DFT results

[HSE06 hybrid DFT] BaPtAu4 [Cmmm], at 4 GPa (remark: without LO-TO splitting): maximum zone-center phonon frequency (no LO-TO splitting) = 182 cm^-1
[HSE06 hybrid DFT] LiY2O3H [Immm]: calculated minimum direct energy gap = 4.629 eV, direction-averaged hole mass mh (harmonic mean) = 0.772 m_e
[DFT-LDA] BaHfAs2 [R-3m]: volume = 25.0 Å3/atom
[r2SCAN+D3(BJ)] Sc2CF2 [R-3m], +1.5% biaxial strain in the (0001) plane: volume = 13.2 Å3/atom
[DFT (PBEsol)] AgCuHgPbTe4 [I-4] (remark: without LO-TO splitting): maximum zone-center phonon frequency (no LO-TO splitting) = 177 cm^-1
[HSE12s] In2GaAlN4 [P-42m], -2% biaxial strain in the (001) plane: calculated minimum direct energy gap = 2.063 eV
[MS2] SrCu2SiTe4 [I222] (remark: doubtful: it includes the strain energy of another functional's geometry): ΔHf = -0.40 eV/atom
[MACE-MPA-0 (machine-learned potential)] NbSi2 [Cmcm], +1.2% biaxial strain in the (001) plane: lowest zone-center optical phonon frequency (negative if imaginary) = 67.12 cm^-1
[HSE06 hybrid DFT] Tl3TeBr [C2/m], -1.5% biaxial strain in the (100) plane: volume = 37.9 Å3/atom
[HSE06 hybrid DFT] Mg2Cd4S3Se3 [P3m1], +2% biaxial strain in the (0001) plane: calculated minimum direct energy gap = 2.080 eV
[HSE06+D3] 1T-platinum disulfide, +3.38% shear strain between [1-100] and [0001]: calculated minimum direct energy gap = 1.631 eV, E_strain = 1.175 meV per atom, stress in shear = 0.600 GPa
[HSE06 hybrid DFT] ZrIr2Co [C2/m]: volume = 14.4 Å3/atom